First-principles data

We ran PET-OMat-S (machine-learned potential) on antiperovskite Sr3SnO in Pm-3m and found that its aggregate compressional wave velocity VP is 4.273 km/s, its transverse elastic wave velocity in the polycrystal is 2.628 km/s and its Debye characteristic temperature from elastic data is 284.6 K. We ran SevenNet-l3i5 (machine-learned potential) on cubic MgTiNi4 in #216 and found that its aggregate compressional wave velocity VP is 6.265 km/s, its transverse elastic wave velocity in the polycrystal is 3.053 km/s and its Debye characteristic temperature from elastic data is 438.6 K. When Sc3CdIr4Rh4Al4 in P-43m is calculated with SevenNet-0 (machine-learned potential), the aggregate compressional wave velocity VP is 4.474 km/s, the transverse elastic wave velocity in the polycrystal is 1.461 km/s and the Debye characteristic temperature from elastic data is 199.6 K. Experimentally, CoSi (P213) has a Debye temperature of 510 K (calorimetric). We ran PET-OMAD-S (machine-learned potential) on B20 CoSi and found that its aggregate compressional wave velocity VP is 7.506 km/s, its transverse elastic wave velocity in the polycrystal is 4.181 km/s and its Debye characteristic temperature from elastic data is 632.3 K. When cubic UCo4Pb in #216 is calculated with PET-OMat-S (machine-learned potential), the aggregate compressional wave velocity VP is 3.849 km/s, the transverse elastic wave velocity in the polycrystal is 1.729 km/s and the Debye characteristic temperature from elastic data is 238.6 K. We ran r²SCAN on Al8P7As in Fmm2 and found that its aggregate compressional wave velocity VP is 7.881 km/s, its transverse elastic wave velocity in the polycrystal is 4.496 km/s and its Debye characteristic temperature from elastic data is 541.2 K. When tetragonal TaZnAl2 in #119 is calculated with HSE06, the aggregate compressional wave velocity VP is 5.665 km/s, the transverse elastic wave velocity in the polycrystal is 3.390 km/s and the Debye characteristic temperature from elastic data is 446.5 K. We ran PET-OMat-S (machine-learned potential) on cubic NbCu2Al in #225 and found that its aggregate compressional wave velocity VP is 5.185 km/s, its transverse elastic wave velocity in the polycrystal is 2.188 km/s and its Debye characteristic temperature from elastic data is 303.8 K. We ran HSE06 on cubic MnCo2In in #225 (on the lattice of MnCo2Al) (remark: doubtful) and found that its aggregate compressional wave velocity VP is 5.457 km/s, its transverse elastic wave velocity in the polycrystal is 3.060 km/s and its Debye characteristic temperature from elastic data is 426.4 K. When Mn2Ir4GaAl in P4/mmm is calculated with GGA-PBEsol, the aggregate compressional wave velocity VP is 5.108 km/s, the transverse elastic wave velocity in the polycrystal is 2.622 km/s and the Debye characteristic temperature from elastic data is 367.2 K. When cubic NbFe4Co in #216 is calculated with PET-OMat-S (machine-learned potential), the aggregate compressional wave velocity VP is 5.836 km/s, the transverse elastic wave velocity in the polycrystal is 3.116 km/s and the Debye characteristic temperature from elastic data is 449.2 K. When cubic V3GaC in #221 (on the lattice of Ti3GaC) is calculated with PET-OMat-S (machine-learned potential), the aggregate compressional wave velocity VP is 5.378 km/s, the transverse elastic wave velocity in the polycrystal is 2.111 km/s and the Debye characteristic temperature from elastic data is 292.6 K. In the lab, unstrained MnB2 (P6/mmm) shows a Debye temperature of 632 K (calorimetric, low-temperature specific heat). We ran r²SCAN on MnB2 in P6/mmm (on the lattice of NbB2) and found that its aggregate compressional wave velocity VP is 5.827 km/s, its transverse elastic wave velocity in the polycrystal is 3.896 km/s and its Debye characteristic temperature from elastic data is 604.3 K. When cubic TiGa3 in #221 (on the lattice of TiAl3) is calculated with MACE-MPA-0 (machine-learned potential), the aggregate compressional wave velocity VP is 5.142 km/s, the transverse elastic wave velocity in the polycrystal is 2.718 km/s and the Debye characteristic temperature from elastic data is 362.6 K. We ran PET-OMat-S (machine-learned potential) on B2 VRu (started as CsCl type) and found that its aggregate compressional wave velocity VP is 5.850 km/s, its transverse elastic wave velocity in the polycrystal is 2.716 km/s and its Debye characteristic temperature from elastic data is 381.7 K. We ran GGA-PBEsol on cubic Cu3N and found that its aggregate compressional wave velocity VP is 5.455 km/s, its transverse elastic wave velocity in the polycrystal is 2.575 km/s and its Debye characteristic temperature from elastic data is 363.7 K.